Simulation summary

cubic BAs, point defect Cr_B, net charge: +1, number of unpaired electrons: 2 / r2SCAN / distance from Cr to As (the 4 nearest As): 2.30 Å / stretching force constant between Cr and As (the 4 nearest As): 12.5 eV/Å²